{"compound": "Sc₂Mg₂Cu₂AuZn", "space_group": "P4̄m2, No. 115", "method": "r2SCAN", "electric field gradient (EFG) Vzz at scandium nuclei [×10²¹ V/m²]": 0.80, "Sc quadrupolar asymmetry parameter ηQ": 0.98, "Sc quadrupolar coupling constant CQ (absolute value) [MHz]": 4.25, "maximum scandium nuclear quadrupole resonance (NQR) frequency [MHz]": 0.816, "electric field gradient (EFG) Vzz at magnesium nuclei [×10²¹ V/m²]": 0.16, "Mg quadrupolar asymmetry parameter ηQ": 0.98}
{"compound": "SrNi₅Sb₃", "space_group": "Cmcm, No. 63", "method": "r2SCAN", "electric field gradient (EFG) Vzz at strontium nuclei [×10²¹ V/m²]": 0.28, "Sr quadrupolar asymmetry parameter ηQ": 0.49, "Sr quadrupolar coupling constant CQ (absolute value) [MHz]": 2.08, "maximum strontium nuclear quadrupole resonance (NQR) frequency [MHz]": 0.340}
{"compound": "Y₅GeS₄", "space_group": "I4/m, No. 87", "method": "r2SCAN", "electric field gradient (EFG) Vzz at germanium nuclei [×10²¹ V/m²]": 2.04, "Ge quadrupolar asymmetry parameter ηQ": 0.00, "Ge quadrupolar coupling constant CQ (absolute value) [MHz]": 9.68, "maximum germanium nuclear quadrupole resonance (NQR) frequency [MHz]": 1.61, "electric field gradient (EFG) Vzz at sulfur nuclei [×10²¹ V/m²]": -0.57, "S quadrupolar asymmetry parameter ηQ": 0.91}
{"compound": "CaAg(SeO₃)₂", "space_group": "C2/c, No. 15", "method": "r2SCAN", "electric field gradient (EFG) Vzz at silver nuclei [×10²¹ V/m²]": 4.57, "Ag quadrupolar asymmetry parameter ηQ": 0.87, "electric field gradient (EFG) Vzz at calcium nuclei [×10²¹ V/m²]": -0.98, "Ca quadrupolar asymmetry parameter ηQ": 0.39, "Ca quadrupolar coupling constant CQ (absolute value) [MHz]": 0.970, "maximum calcium nuclear quadrupole resonance (NQR) frequency [MHz]": 0.205}
{"compound": "Sc₂Mo₄In₃C₃", "space_group": "C2/c, No. 15", "method": "r2SCAN", "electric field gradient (EFG) Vzz at scandium nuclei [×10²¹ V/m²]": -0.84, "Sc quadrupolar asymmetry parameter ηQ": 0.86, "Sc quadrupolar coupling constant CQ (absolute value) [MHz]": 4.48, "maximum scandium nuclear quadrupole resonance (NQR) frequency [MHz]": 0.884}
{"compound": "K₇O₂ICl₂", "space_group": "I4/mmm, No. 139", "method": "r²SCAN+rVV10", "electric field gradient (EFG) Vzz at oxygen nuclei [×10²¹ V/m²]": 0.74, "O quadrupolar asymmetry parameter ηQ": 0.00, "O quadrupolar coupling constant CQ (absolute value) [MHz]": 0.457, "maximum oxygen nuclear quadrupole resonance (NQR) frequency [MHz]": 0.137, "electric field gradient (EFG) Vzz at iodine nuclei [×10²¹ V/m²]": -0.82, "I quadrupolar asymmetry parameter ηQ": 0.00}
{"compound": "Mn₃Ru₃ZnP₄", "space_group": "P6̄m2, No. 187", "method": "r2SCAN", "electric field gradient (EFG) Vzz at manganese nuclei [×10²¹ V/m²]": -3.53, "Mn quadrupolar asymmetry parameter ηQ": 0.92, "Mn quadrupolar coupling constant CQ (absolute value) [MHz]": 28.1, "maximum manganese nuclear quadrupole resonance (NQR) frequency [MHz]": 7.55, "electric field gradient (EFG) Vzz at ruthenium nuclei [×10²¹ V/m²]": -7.38, "Ru quadrupolar asymmetry parameter ηQ": 0.96}
{"compound": "TiN", "space_group": "P63/mmc", "method": "r2SCAN", "electric field gradient (EFG) Vzz at titanium nuclei [×10²¹ V/m²]": -2.23, "Ti quadrupolar asymmetry parameter ηQ": 0.00, "Ti quadrupolar coupling constant CQ (absolute value) [MHz]": 13.3, "maximum titanium nuclear quadrupole resonance (NQR) frequency [MHz]": 2.86, "electric field gradient (EFG) Vzz at nitrogen nuclei [×10²¹ V/m²]": 0.61, "N quadrupolar asymmetry parameter ηQ": 0.00}